Simulation summary

Mg₃Ga₂SiO₈ [P4₃32] | DFT (r2SCAN) | density: 4.51 g/cm³ | energy above competing phases: 56 meV/atom | cohesive energy: 5.41 eV/atom
RhSi₂ [Fm3̄m] | a learned potential, on a structure that the potential relaxed and DFT didn't | volume by a learned potential, on a structure that it relaxed and DFT didn't: 14.80 Å³ per atom | formation energy by a learned potential, on a structure that it relaxed and DFT didn't: -0.458 eV per atom | energy above rivals by a learned potential, on a structure that it relaxed and DFT didn't: 96 meV per atom
Mg₄P₆N₁₂Te [I4̄3m] | DFT (r2SCAN) | calculated band gap: 5.52 eV
PbHg3Ti4O12 [Im-3] | r2SCAN+rVV10 | shear modulus: 86 GPa | Young's modulus: 227 GPa